Q: What does r2SCAN meta-GGA give for ScZr3Sn2C2 (space group P3m1)?
A: The energy of formation is -0.86 eV/atom.